{"compound": "Tl-doped 3C-SiC (F-43m) with 3.12% of the C sites substituted (1.5×10²¹ cm⁻³)", "system": "periodic array of neutral dopants, at the undoped r2SCAN lattice, no spin-orbit coupling", "method": "LAK on r2SCAN geometries", "remark": "not checked against measurements", "calculated mean energy of the majority-spin Tl p level in the gap (above the valence band edge) [eV]": 1.66, "calculated bottom of the majority-spin Tl p level in the gap (above the valence band edge) [eV]": 1.30, "calculated top of the majority-spin Tl p level in the gap (above the valence band edge) [eV]": 1.95, "filling of the majority-spin Tl p level in the gap [%]": 100, "share on Tl of the majority-spin Tl p level in the gap [%]": 31}